DFT results

compound & space group & system & method & result & expt. \\
\hline
TlCu2TaS4 & Ama2 & - & r2SCAN+rVV10 & density 5.89 g/cm³; energy above competing phases 0 meV/atom; cohesive energy 4.65 eV/atom & - \\
ZrBe2 & P6/mmm & - & r2SCAN & density 4.43 g/cm³; cohesive energy 4.62 eV/atom; states at Fermi level 0.559 per eV per atom & density 4.429 g/cm³ (X-ray density) \\
CaLaSi2H2 & Amm2 & - & PBEsol & density 3.97 g/cm³; states at Fermi level 0.23 per eV per atom & - \\
Cd2OF2 & Cc & - & rev-vdW-DF2 & density 6.18 g/cm³; energy above competing phases 53 meV/atom & - \\
Ca2OsSiI & R3m & - & r2SCAN & density 5.48 g/cm³; energy above competing phases 37 meV/atom; cohesive energy 4.50 eV/atom; states at Fermi level 0.68 per eV per atom & - \\
CaSnS2 & I41/amd & - & vdW-DF-cx & density 3.95 g/cm³; energy above competing phases 39 meV/atom & - \\
Li3MgF2 & R-3m & - & r2SCAN+rVV10 & density 1.82 g/cm³; energy above competing phases 290 meV/atom; cohesive energy 3.27 eV/atom; states at Fermi level 0.09 per eV per atom & - \\
caesium lithium tungstate & P6_3 & spin-paired calculation & r2SCAN & density 4.72 g/cm³; cohesive energy 5.50 eV/atom & - \\
SrDyAlO4 & I4mm & - & r2SCAN & density 6.87 g/cm³; energy above competing phases 30 meV/atom & - \\
YRu2Ga2B & P4/mmm & - & r2SCAN & density 7.84 g/cm³; energy above competing phases -64 meV/atom; cohesive energy 5.43 eV/atom; states at Fermi level 0.28 per eV per atom & - \\
Li2ZnSi & P6_3/mmc & - & r2SCAN & density 2.86 g/cm³; energy above competing phases -45 meV/atom; cohesive energy 2.64 eV/atom; states at Fermi level 0.08 per eV per atom & - \\
thulium oxyiodide & P4/nmm & - & vdW-DF-cx & density 7.71 g/cm³; energy above competing phases -132 meV/atom & - \\